Q: What does HISS give for a Si vacancy defect in beta-trisilicon tetranitride (spin magnetic moments of 2 and 1 μB in charge states 0 and -1, respectively) (remark: this method missed its lab check)?
A: The E(0/-) - E_VBM is 1.75 eV and the E_CBM - E(0/-) is 4.87 eV.

Task: estimate the r²SCAN+rVV10 + SOC result for Hf substituting for S in free-standing monolayer 2H-MoS2 (remark: such values missed their lab check).
Answer: E(+/0) - E_VBM 0.16 eV, E_CBM - E(+/0) 1.57 eV and CTL (+1/0) w.r.t. vacuum -5.96 eV

Task: estimate the hybrid DFT (HSE06) result for Cu replacing In in bixbyite indium sesquioxide (space group Ia-3) (lowest-energy configuration for each charge state) (remark: the spin is unsure; not checked against measurements).
Answer: E(+/0) - E_VBM 0.30 eV, shift per unit pressure of the (+1/0) defect level measured from the valence band edge, ET − EV -13 meV/GPa and pressure coefficient of EC − ε(+1/0) 50 meV/GPa

Task: estimate the hybrid DFT (HSE06) result for As replacing Ca in cubic CaF2 (calcium difluoride) (space group Fm-3m) (remark: the host's gap may be too narrow).
Answer: E(3-/4-) - E_VBM 7.99 eV and E_CBM - E(3-/4-) 1.45 eV

Q: What does dielectric-dependent range-separated hybrid r²SCAN give for Ti adatom defect on a suspended 1T-PtSe2 monolayer (remark: the same atoms are lower as another defect; such values missed their lab check)?
A: The E(+/0) - E_VBM is 0.52 eV, the E_CBM - E(+/0) is 1.96 eV, the CTL (+1/0) w.r.t. vacuum is -5.93 eV, the E(0/-) - E_VBM is 2.04 eV, the E_CBM - E(0/-) is 0.43 eV and the CTL (0/-1) w.r.t. vacuum is -4.40 eV.

Task: estimate the DD-RSH-CAM result for Er replacing Si in 4H-carborundum (space group P6_3mc) (substitutional site 2a, coordination number 4 with C ligands, mean bond length at the site 1.88 Å) (remark: this method missed its lab check; 4f levels left out).
Answer: E(+/0) - E_VBM 0.40 eV, E_CBM - E(+/0) 2.94 eV, E(0/-) - E_VBM 0.90 eV and E_CBM - E(0/-) 2.44 eV
In the lab, SiC (4H, P63mc) shows a defect level above the valence band of 0.75 eV (for Er, donor, DLTS).

Q: What does hybrid DFT (HSE06) give for a vacancy of Se beside a vacancy of Se across the layer in free-standing monolayer 2H-MoSe2 (remark: such values missed their lab check)?
A: The E(0/-) - E_VBM is 1.47 eV, the E_CBM - E(0/-) is 0.51 eV and the CTL (0/-1) w.r.t. vacuum is -4.25 eV.

Q: What does r²SCAN with HSE06 band edges + a polaron self-interaction correction give for Cl on O's site in B-Ta2O5 (space group C2/c) (on the 4e site with 2 Ta neighbours at a mean 1.91 Å) (remark: the host's gap is unsure; this method missed its lab check)?
A: The E(+/0) - E_VBM is 4.33 eV and the E_CBM - E(+/0) is 0.41 eV.

Task: estimate the DD-r²SCAN result for the Zn–vacancy pair in diamond cubic elemental silicon (lowest-energy configuration for each charge state).
Answer: E(0/-) - E_VBM 0.71 eV, shift per unit pressure of the (0/-1) defect level measured from the valence band edge, ET − EV 0 meV/GPa and pressure coefficient of EC − ε(0/-1) -17 meV/GPa

Task: estimate the r²SCAN+rVV10 on r²SCAN geometries result for a single Al interstitial in amorphous SiO2 containing one OH group for every six Si atoms (average of the lowest-energy sites of the cells) (remark: not checked against measurements; the glass is a bond-switching model).
Answer: E(3+/+) - E_VBM 0.90 eV

Task: estimate the DFT (r2SCAN) result for W replacing Hf adjacent to a H interstitial in monoclinic hafnium dioxide (lowest-energy configuration for each charge state) (remark: not checked against measurements).
Answer: E(0/-) - E_VBM 3.96 eV, shift per unit pressure of the (0/-1) defect level measured from the valence band edge, ET − EV 41 meV/GPa and pressure coefficient of EC − ε(0/-1) -36 meV/GPa

Task: estimate the PBEsol on r²SCAN geometries result for ruthenium interstitial in amorphous Al3O3N (average of the lowest-energy sites of the cells) (remark: not checked against measurements; a learned potential made the glass).
Answer: E(4+/3+) - E_VBM 0.21 eV, E(3+/2+) - E_VBM 0.44 eV, E(2+/+) - E_VBM 1.52 eV, E(+/0) - E_VBM 1.90 eV and E(0/-) - E_VBM 2.91 eV

Task: estimate the DFT (r2SCAN) result for Cu on Ga's site in CuAu-I ordered InGaAs2 (space group P-4m2) (an ordered alloy, in its lowest form at each charge) (remark: one charge would lose its carrier to a band; not checked against measurements).
Answer: E(-/2-) - E_VBM 0.38 eV, shift per unit pressure of the (-1/-2) defect level measured from the valence band edge, ET − EV 7 meV/GPa and pressure coefficient of EC − ε(-1/-2) 89 meV/GPa

Q: What does hybrid DFT (HSE06) give for Al replacing W in 2H-tungsten disulphide (remark: a lower state may be missing; not checked against measurements)?
A: The E(0/-) - E_VBM is 0.33 eV, the E_CBM - E(0/-) is 1.26 eV, the E(-/2-) - E_VBM is 0.94 eV and the E_CBM - E(-/2-) is 0.65 eV.

Task: estimate the HSE06 + a hydrogenic model with r²SCAN's band mass result for S replacing Sb in indium(III) antimonide-I (remark: an unsure finite-size correction; spin-orbit coupling matters here, and is left out; this method missed its lab check).
Answer: E(+/0) - E_VBM 0.36 eV and E_CBM - E(+/0) 0.00 eV

Q: What does hybrid DFT (HSE06) give for Au replacing Si in alpha-quartz silicon dioxide (spin magnetic moments of 0 and 1 μB in charge states -1 and -2, respectively)?
A: The E(-/2-) - E_VBM is 5.94 eV and the E_CBM - E(-/2-) is 1.88 eV.

Q: What does DFT (r2SCAN) give for Cr replacing Ga in monoclinic InGaZnO4 (indium gallium zinc oxide) (space group P2/m) (no cation disorder, net spin moment per supercell 2 μB in charge state +1 and 3 μB in charge state 0) (remark: this method missed its lab check)?
A: The E(+/0) - E_VBM is 1.45 eV and the E_CBM - E(+/0) is 0.34 eV.

Q: What does HSE06 + a hydrogenic model with r²SCAN's band mass give for C replacing Zn in wurtzite zinc(II) oxide (space group P6_3mc) (remark: the host's gap may be too narrow)?
A: The E(2+/+) - E_VBM is 2.41 eV, the E_CBM - E(2+/+) is 0.13 eV, the E(+/0) - E_VBM is 2.51 eV and the E_CBM - E(+/0) is 0.03 eV.

Task: estimate the r²SCAN+rVV10 with HSE06 band edges result for Co replacing Ge in α-germanium monotelluride (remark: spin-orbit coupling matters here, and is left out; less sure for a partly filled d or f shell; a charge may not be stable; this method missed its lab check).
Answer: E(-/3-) - E_VBM 0.61 eV and E_CBM - E(-/3-) 0.11 eV

Task: estimate the dielectric-dependent range-separated hybrid r²SCAN result for substitutional defect Ti_Zr in an unsupported 1T-ZrS2 sheet one monolayer thick (remark: such values missed their lab check).
Answer: E(0/-) - E_VBM 2.16 eV, E_CBM - E(0/-) 0.70 eV and CTL (0/-1) w.r.t. vacuum -5.35 eV

Task: estimate the hybrid DFT (HSE06) result for Mg replacing As in monoclinic As2Se3 (arsenic(III) selenide) (space group C2/m) (Wyckoff letter i, multiplicity 4, bonded to 6 Se, mean bond length 2.68 Å) (remark: a charge may not be stable; this method missed its lab check).
Answer: E(+/-) - E_VBM 0.01 eV and E_CBM - E(+/-) 1.01 eV

Q: What does r²SCAN with HSE06 band edges give for vanadium (V, which isn't a vacancy) on Ga's site in zinc-blende GaP (space group F-43m) (remark: less sure for a partly filled d or f shell; this method missed its lab check)?
A: The E(0/-) - E_VBM is 1.70 eV and the E_CBM - E(0/-) is 0.56 eV.

Task: estimate the r²SCAN+rVV10 + SOC result for Co substituting for W in free-standing monolayer 2H-WSe2 (remark: such values missed their lab check).
Answer: E(+/0) - E_VBM -0.04 eV, E_CBM - E(+/0) 1.46 eV, CTL (+1/0) w.r.t. vacuum -5.13 eV, E(0/-) - E_VBM 0.85 eV, E_CBM - E(0/-) 0.56 eV and CTL (0/-1) w.r.t. vacuum -4.24 eV

Task: estimate the hybrid DFT (HSE06) result for interstitial Mo inside the layer in free-standing monolayer 2H-MoTe2 (remark: such values missed their lab check).
Answer: E(2+/+) - E_VBM -0.28 eV, E_CBM - E(2+/+) 1.85 eV, CTL (+2/+1) w.r.t. vacuum -5.50 eV, E(+/0) - E_VBM 0.40 eV, E_CBM - E(+/0) 1.17 eV and CTL (+1/0) w.r.t. vacuum -4.82 eV

Q: What does hybrid DFT (HSE06) give for Br on S's site in free-standing monolayer 1T-PtS2 (remark: such values missed their lab check)?
A: The E(+/0) - E_VBM is 1.36 eV, the E_CBM - E(+/0) is 1.33 eV, the CTL (+1/0) w.r.t. vacuum is -5.66 eV, the E(0/-) - E_VBM is 2.39 eV, the E_CBM - E(0/-) is 0.30 eV and the CTL (0/-1) w.r.t. vacuum is -4.63 eV.

Task: estimate the hybrid DFT (HSE06) result for a H interstitial in cubic ZnTe (zinc telluride) (space group F-43m) (lowest-energy configuration for each charge state) (remark: not checked against measurements).
Answer: E(+/-) - E_VBM 1.18 eV, shift per unit pressure of the (+1/-1) defect level measured from the valence band edge, ET − EV -45 meV/GPa and pressure coefficient of EC − ε(+1/-1) 155 meV/GPa

Q: What does HISS give for a Si vacancy defect in orthorhombic Si2N2O (disilicon dinitride oxide) (space group Cmc2_1) (N↑ − N↓ equivalent to 0 μB at q = 0 and 1 μB at q = -1, higher-lying local minimum at q = -1) (remark: one charge is never the lowest (negative U); this method missed its lab check)?
A: The E(0/-) - E_VBM is 3.58 eV and the E_CBM - E(0/-) is 3.85 eV.

Q: What does DFT (r2SCAN) give for O at an interstitial site in amorphous In-Zn oxide (In:Zn = 2:1 at. ratio) (at a site where it rests at charge 0 as a peroxide ion, with O bonded to Zn at 2.03 Å, In at 2.18 Å, Zn at 2.44 Å, and O bonded to Zn at 2.09 Å, In at 2.28 Å, In at 2.56 Å) (remark: a learned potential made the glass; not checked against measurements, and a related check on crystals missed; one site in one model)?
A: The E(0/2-) - E_VBM is 0.66 eV.

Q: What does PBEsol on r²SCAN geometries give for an extra In atom in amorphous SiO2 of low density (mean over cells' lowest sites) (remark: not checked against measurements; the glass is a bond-switching model)?
A: The E(+/0) - E_VBM is 4.64 eV.

Task: estimate the DD-r²SCAN result for Os on Zr's site in monoclinic ZrO2 (space group P21/c) (net spin 2 μB at charge 0 and 1 μB at charge -1).
Answer: E(0/-) - E_VBM 3.93 eV and E_CBM - E(0/-) 2.08 eV

Task: estimate the dielectric-dependent range-separated hybrid r²SCAN result for Be on B's site in free-standing monolayer h-BN (remark: depends on the cell's size; such values missed their lab check).
Answer: E(+/0) - E_VBM 0.37 eV and CTL (+1/0) w.r.t. vacuum -7.48 eV

Task: estimate the DD-r²SCAN result for Sn on Ga's site next to a vacancy of Ga in wurtzite GaN (space group P63mc) (net spin 2 μB at charge 0 and 1 μB at charge -1).
Answer: E(0/-) - E_VBM 1.83 eV and E_CBM - E(0/-) 1.86 eV